compound; space group; system; functional; calculated smallest direct gap [eV]
Si2GeO6; C222; at 10 GPa; HSE06@PBE; 6.780